{"compound": "SrCaMgSbP", "space_group": "Cmc21, orthorhombic", "method": "r2SCAN+rVV10", "nearest-neighbour Mg–P distance [Å]": 2.59, "nearest-neighbour Mg–Sb distance [Å]": 2.90, "nearest-neighbour Ca–P distance [Å]": 2.94, "nearest-neighbour Sr–P distance [Å]": 3.00}